With RPBE, we obtain for the (112) face of Tm-Pt-Ga compound TmPtGa5 (P4/mmm) (remark: on (112), next to Pt) a RPBE activation energy for H2* dissociation of 0.54 eV, an ETS for H2 dissociation in RPBE of 0.46 eV and a RPBE energy of H2 fragments coadsorbed on neighboring sites of 0.13 eV.